## Hf3S4Se2, two-dimensional structure
PBEsol results
harmonic mean of the directional hole effective masses: 0.184 mₑ

## Nb2MnIr2NiAl2 [P-4m2]
PET-OMat-S (machine-learned potential) results
average volume per atom: 15 Å³/atom

## ZrNbCN [Pmma], -0.5% biaxial strain in the (001) plane
r2SCAN results
a: 5.400 Å
cell length b: 3.116 Å
lattice constant c: 5.508 Å
crystal density: 7.530 g/cc
average nearest-neighbor distance: 2.242 Å
minimum distance from C to its nearest neighbors: 2.243 Å

## RuCrSb2 [Pmc2_1], spins parallel
PBEsol results
mean density of states in a window of roughly ±0.4 eV centred on EF: 0.616 states/eV per atom
spin polarization ratio near the Fermi energy: 0.15 %
maximum spin magnetic moment on a single atom: 2.671 μB